{"formula": "Nb₅Cd", "sg": "Cmmm", "xc": "optB88-vdW", "volume [Å³/atom]": 19}
{"formula": "Cu3Au-type PdCu₃", "case": "[001] axis strained uniaxially by -2%", "expt.": "unstrained PdCu3 (Fm-3m): band gap 0 eV (a metal, no gap)", "xc": "GGA-PBEsol", "calculated band gap [eV]": 0.0}